{"compound": "tetragonal Al3Ru2", "space_group": "I4/mmm", "system": "Ru on Al's site paired with one Al vacancy", "method": "r²SCAN", "remark": "not checked against measurements; its lowest form is Ru vacancy plus 2 × Ru on Al's site; a lower path may exist; uses lower magnetic states in which it wasn't relaxed", "migration volume (along c) [Å³]": 6.2, "Vineyard attempt frequency (along c) [THz]": 340, "magnitude of the saddle's imaginary frequency (along c) [THz]": 5.1}
{"compound": "hydroxyl-terminated α-Al2O3(0001) (15.3 μ-OH/nm²)", "system": "band of the O-H stretch of hydrogen-bonded OH bonded to two Al (7 modes per cell), 1.4 nm² cell", "method": "r2SCAN+rVV10", "remark": "not checked against measurements", "infrared intensity (per cell, field normal to the surface) [km/mol]": 2.4}
{"compound": "rhombohedral GaInZnO4", "space_group": "R3m", "system": "point defect Sn_Ga, ordered model, charge +1, no free-carrier scattering, 1e20 defects/cm³", "method": "r2SCAN + T-matrix and Boltzmann transport", "remark": "this method missed its lab check on dopants that give free carriers; the defect's scattering is probably a little low; the real, disordered material conducts heat much less well", "mean phonon-defect scattering rate (0.5 THz) [ns⁻¹]": 0.0057, "mean phonon-defect scattering rate (1 THz) [ns⁻¹]": 0.10, "mean phonon-defect scattering rate (1.5 THz) [ns⁻¹]": 0.63, "mean phonon-defect scattering rate (2 THz) [ns⁻¹]": 2.4, "mean phonon-defect scattering rate (3 THz) [ns⁻¹]": 26, "mean phonon-defect scattering rate (4 THz) [ns⁻¹]": 29}
{"compound": "adsorbate-free In2O3(111) (bixbyite)", "system": "reaction In* + CF3COOH(g) → In(CF3COO)* + H* (on O) at a top In atom (originally bonded to 5 O), 1.78 nm² cell", "method": "r2SCAN+rVV10", "remark": "not checked against measurements; a state may be metastable", "reaction energy of the ligand's uptake [eV]": -2.49}
{"compound": "α-cristobalite SiO2(101) surface with 4.9 single silanol groups per nm²", "system": "band of the antisymmetric N-C stretch of CH3 bonded to N (mixed with the rock of CH3 bonded to N; bend of OH bonded to Si; the lower in wavenumber of 2 such; one mode per cell) at the reacting site before the step O-Hf(C5H5)(NMe2)2* → O-HfH(C5H5)(NMe2)* + MeN=CH2 (earlier: HfCp(NMe2)3 binds at O-H and loses NMe2 as HNMe2), 1.6 nm² cell", "method": "PBEsol", "remark": "not checked against measurements; rough, from few k-points", "infrared intensity (per cell, summed over both in-plane directions) [km/mol]": 21}
{"compound": "NH2/NH-terminated β-Si3N4(0001) (6.0 and 6.0 nm⁻², respectively)", "system": "etch step (*N)2SiF2 + NH3(g) → (*N)SiF2(NH2) + *NH (NH3 breaking the Si-N back bond; once the site has reacted with 1 HF; the site also has a dative bond to *NH2), 1.50 nm² cell", "method": "rev-vdW-DF2//r2SCAN+rVV10", "remark": "r2SCAN+rVV10 missed its lab check on barriers", "activation barrier (from the adsorbed state) [eV]": 1.45, "transition-state energy (relative to the separated reactants) [eV]": 1.04}
{"compound": "initially bare NiAl(110), after adsorbing 8.7 Cl per nm²", "system": "removal of one surface atom as NiCl2(g), 0.92 nm² cell", "method": "r2SCAN+rVV10", "remark": "not checked against measurements; an upper bound", "removal energy (at the easiest site found, with any ligands taken from the surface) [eV]": 4.25}
{"compound": "gaseous RuOF2", "system": "name: difluorooxoruthenium", "method": "PBE0-D3(BJ)//ωB97X-D3(BJ)", "remark": "not checked against measurements", "vertical ionization energy [eV]": 10.66, "vertical electron affinity [eV]": 2.16, "adiabatic electron affinity [eV]": 2.57, "anion vertical detachment energy [eV]": 2.71}
{"compound": "(111)-oriented silicon in which every top surface atom carries one H atom", "system": "etch step (*Si)GeH2Cl + HF(g) → *SiH + GeH2ClF(g) (HF breaking the last Ge-Si back bond), 1.15 nm² cell", "method": "HSE06-D3(BJ)//r2SCAN+rVV10 with a CCSD(T) cluster correction", "remark": "r2SCAN+rVV10 missed its lab check on barriers", "activation barrier (from the adsorbed state) [eV]": 2.40, "transition-state energy (relative to the separated reactants) [eV]": 2.16, "reverse barrier (from the adsorbed products) [eV]": 2.30}
{"compound": "2×1-reconstructed Si0.5Ge0.5(100) surface, one H per dimer atom", "system": "etch step (*Ge)2(*GeH)SiH + H(g) → (*Ge)2SiH2 + *GeH• (H• breaking the Si-Ge dimer bond, from the Si side), at a site where one Si atom starts bonded to H at 1.49, Ge at 2.38, Ge at 2.39, Ge at 2.44 Å, 1.22 nm² cell", "method": "rev-vdW-DF2//r2SCAN+rVV10", "remark": "not checked against measurements; one random arrangement of the alloy", "reaction energy (from the separated reactants to the product) [eV]": -1.53}
{"compound": "gas-phase ion-pair dissociation e⁻ + TeBr(NH2) → Te(NH2)⁺ + Br⁻ + e⁻", "method": "PBE0-D3(BJ)//ωB97X-D3(BJ)", "remark": "not checked against measurements; a ground state's spin is unsure", "thermochemical threshold energy at 0 K [eV]": 7.18}
{"compound": "wurtzite AlN", "system": "point defect V_Al, charge -1, spin 1, about Cs symmetry, nucleus: Al with 4 N at 1.87 to 1.93 Å, 1.87 Å from the atom with the most spin, mean of 2 alike", "method": "HSE06", "remark": "the isotropic part lacks core polarization", "isotropic ²⁷Al hyperfine coupling a [MHz]": -13.8, "axial ²⁷Al hyperfine coupling b (A∥ = a + 2b) [MHz]": 0.47}
{"compound": "the gas-phase dissociative electron attachment e⁻ + RuH(PF3)4 → Ru(PF3)4⁻ + H", "method": "r2SCAN-D4//ωB97X-D3(BJ)", "remark": "not checked against measurements", "thermochemical threshold energy at 0 K [eV]": -0.17}
{"compound": "clean Cu(111) surface", "system": "N atom (bonded to 2 C) of intact adsorbed 1,2,4-triazole, coverage 1.14 per nm²", "method": "PBEsol ΔSCF on r2SCAN+rVV10 geometries", "remark": "not checked against measurements; a charge-transfer final state, so the main line may lie higher", "core-level N 1s binding-energy shift (relative to N bonded to 2 C in gaseous triazole, after adding the adsorbate-free surface's work function) [eV]": -0.90}
{"compound": "aqueous Si-N bond rupture in the Si(OSiH3)2(NH2)-NHSiH3 cluster model of Si oxynitride with HF as the etching species", "system": "3 further explicit waters, etchant at 1 mol/L, associative path", "method": "PBE0-D3(BJ)/SMD//B3LYP-D4", "remark": "this method missed its lab check", "Gibbs energy of the reactant complex relative to the separated reactants (25 °C) [kJ/mol]": 11.1, "Gibbs energy of the first transition state relative to the separated reactants (Si-F forms, 25 °C) [kJ/mol]": 26.4, "Gibbs energy of the first intermediate relative to the separated reactants (adduct, 25 °C) [kJ/mol]": -21.9, "Gibbs energy of the second transition state relative to the separated reactants (Si-O forms, 25 °C) [kJ/mol]": 24.7, "Gibbs energy of the second intermediate relative to the separated reactants (adduct, 25 °C) [kJ/mol]": 15.6, "Gibbs energy of the third transition state relative to the separated reactants (2 H transfers, 25 °C) [kJ/mol]": 25.4}
{"compound": "fcc Ir Σ9 (221)[1-10] symmetrical tilt grain boundary with Cl impurity", "system": "one solute atom per 0.89 nm²", "method": "PBEsol", "remark": "the same calculation in r2SCAN missed its lab check", "segregation energy from a substitutional site in bulk Ir (negative if bound) (most stable site) [eV]": -1.79}
{"compound": "the product complex of the gas-phase ligand exchange TiBr4 + AlI3 → TiBr3I + AlBrI2", "system": "singlet", "method": "r2SCAN-D4//ωB97X-D3(BJ)", "remark": "not checked against measurements", "enthalpy at 298 K relative to the separated reactants [kJ/mol]": -36.8}
{"compound": "gaseous ScF", "system": "name: scandium monofluoride", "method": "B2GP-PLYP-D3(BJ)//ωB97X-D3(BJ)", "remark": "this method's mean absolute error is over its lab check's limit", "adiabatic ionization energy [eV]": 6.56}
{"compound": "amorphous phase of In-Ga-Zn-O with 1:1:2 cation stoichiometry", "system": "O atom (bonded to 1 In, 1 Ga and 1 Zn; 2.80 Å from the defect) at an O vacancy holding one H (charge +1; as H on metal; the missing O was bonded to 2 In and 2 Zn; nearest metals Zn at 1.9 Å, In at 2.1 Å, In at 2.5 Å, Zn at 3.0 Å and Ga at 3.4 Å)", "method": "r²SCAN", "remark": "such values missed their lab check; a learned potential made the glass", "quadrupole coupling C_Q of ¹⁷O [MHz]": 4.39, "field-gradient asymmetry η": 0.33}
{"compound": "amorphous phase of In-Ga-Zn-O with 1:3:2 cation stoichiometry", "system": "O atom (bonded to 1 In and 2 Ga at 1.86 to 2.24 Å), defect-free, quenched sample 7", "method": "HSE06 on r2SCAN geometries", "remark": "such values missed their lab check; a learned potential made the glass", "quadrupole coupling C_Q of ¹⁷O [MHz]": 6.37}
{"compound": "tetragonal P42/nmc ZrO2", "system": "clamped to the polar phase's (011) plane at -3% biaxial strain, in its own lowest orientation", "method": "r2SCAN+rVV10", "volume per cation site [Å³]": 33.57, "mean in-plane stress (positive if tensile) [GPa]": -2.7}
{"compound": "NbVP", "space_group": "Pnma", "system": "r2SCAN structure, axes b < a < c", "method": "PBEsol", "ballistic conductance per area (across the (001) plane) [×10¹⁵ S/m²]": 0.579, "ballistic conductance per area (across the (100) plane) [×10¹⁵ S/m²]": 0.747, "ballistic conductance per area (across the (010) plane) [×10¹⁵ S/m²]": 0.606, "ballistic conductance per area (across the (110) plane) [×10¹⁵ S/m²]": 0.648, "ballistic conductance per area (across the (101) plane) [×10¹⁵ S/m²]": 0.686, "ballistic conductance per area (across the (011) plane) [×10¹⁵ S/m²]": 0.602}
{"compound": "solid Ga(C6H15N)Cl3 (C6H15N has SMILES CCN(CC)CC)", "system": "molecular crystal, space group Pna21, 4 formula units per primitive cell, hypothetical packing copied from the Al analogue, an ordered model of a disordered crystal", "method": "PBE0-D4//rev-vdW-DF2", "remark": "the same calculation in rev-vdW-DF2 missed its lab check on differences between like compounds", "static sublimation energy (no vibrations) [kJ/mol]": 104.9, "sublimation enthalpy at 298 K (estimated as the static energy minus 2RT) [kJ/mol]": 99.9, "D4 dispersion part of the static sublimation energy [kJ/mol]": 87.9}
{"compound": "Si vacancy with added H near the interface of SiO2 on the polar faces of 4H-SiC", "system": "3.2 Å into the 4H-SiC from interface 1, the Si face, (0001), of 4H-SiC against SiO2", "method": "HSE06", "remark": "one site in one model; the defect moves or rebonds away from this site; this method missed its lab check", "transition level above valence band of 4H-SiC (+1/-1) [eV]": 1.47}
{"compound": "interstitial H atom in a stack of orthorhombic Hf0.5Zr0.5O2 sandwiched between W(001) electrodes", "system": "1.5 Å from the electrode's outer plane at interface 2, 7.5×10¹³ per cm²", "method": "LAK", "remark": "one site in one model; not checked against measurements", "formation energy at the electrode's Fermi level (against H2 molecules) [eV]": -0.85}
{"compound": "hexagonal AlTi2C", "space_group": "P63/mmc", "system": "vacancy-assisted Ru migration, on Al's site, paired with a vacancy of Al", "method": "r²SCAN", "remark": "not checked against measurements", "solute-vacancy binding energy (positive if they attract) [eV]": 0.28}
{"compound": "gas-phase dissociative ionization e⁻ + GeMe3(O2CH) → GeMe2(O2CH)⁺ + CH3 + 2 e⁻", "method": "ωB97M-V//ωB97X-D3(BJ)", "remark": "not checked against measurements", "thermochemical threshold energy at 0 K [eV]": 9.50}
{"compound": "gas-phase reaction Ru(iPrCp)2 → Ru(iPrCp) + iPrCp", "method": "ωB97M-V//PBE0-D3(BJ)", "remark": "not checked against measurements; unsure, as CCSD(T) disagrees", "bond dissociation enthalpy at 298 K [kJ/mol]": 582.5, "Gibbs energy of reaction at 298 K and 1 bar [kJ/mol]": 508, "Gibbs energy of reaction at 500 K and 1 bar [kJ/mol]": 456, "Gibbs energy of reaction at 700 K and 1 bar [kJ/mol]": 404}
{"compound": "the reaction SiHBr* → SiH* + Br* on Mo(321)", "method": "harmonic transition-state theory on RPBE//rev-vdW-DF2", "remark": "no saddle, as the path falls straight to the products", "log10 of the forward rate constant in s⁻¹ (200 °C)": 10.9, "log10 of the forward rate constant in s⁻¹ (300 °C)": 11.1, "log10 of the forward rate constant in s⁻¹ (400 °C)": 11.3, "log10 of the backward rate constant in s⁻¹ (300 °C, per site at unit coverages)": 0.9}
{"compound": "amorphous Al2O3 on amorphous InGaZnO4", "system": "O vacancy with added N (charge -1; 2.6 Å into the amorphous Al2O3 from the interface; nearest its centre are N at 0.0 Å, Al at 1.8 Å and Al at 1.9 Å) in a stack", "method": "PBEsol on HSE06 geometries", "remark": "atoms' shifts narrowly missed their lab check; one small model of the interface; includes a wider rearrangement of the stack", "initial-state O 1s binding-energy shift caused by the defect (one atom 2.8 Å from the defect's centre, the lower in value of 2 sorts there) [eV]": -0.44, "initial-state O 1s binding-energy shift caused by the defect (one atom 2.8 Å from the defect's centre, the higher in value of 2 sorts there) [eV]": 0.11, "initial-state O 1s binding-energy shift caused by the defect (one atom 3.0 Å from the defect's centre, the lower in value of 2 sorts there) [eV]": 0.02, "initial-state O 1s binding-energy shift caused by the defect (one atom 3.0 Å from the defect's centre, the higher in value of 2 sorts there) [eV]": 0.25, "initial-state O 1s binding-energy shift caused by the defect (one atom 3.1 Å from the defect's centre) [eV]": -0.36, "initial-state O 1s binding-energy shift caused by the defect (mean over 2 atoms 3.2 Å from the defect's centre, the lower in value of 2 sorts there) [eV]": 0.10}
{"compound": "H-covered Ge(001)-2×1", "system": "neutral Sn atom on Ge's site, 1.28 nm² cell", "method": "r2SCAN+rVV10", "remark": "this method missed its lab check", "segregation energy from the ninth atomic layer to the sixth atomic layer (negative if favourable) [eV]": -0.01}
{"compound": "monoclinic Al7GaN8", "space_group": "Cm", "system": "point defect P_Al, an ordered alloy, on the 4b site with 4 N neighbours at a mean 1.89 Å", "method": "HSE06", "remark": "the host's gap may be too narrow", "transition level above valence band (+2/0) [eV]": 3.94, "transition level below conduction band (+2/0) [eV]": 1.29, "transition level above valence band (0/-2) [eV]": 4.69, "transition level below conduction band (0/-2) [eV]": 0.54}